Computed values

Within r²SCAN, a (111)-oriented surface of cubic Al2PdRh (space group Fm-3m) is found to have a surface energy of 1.62 J/m2.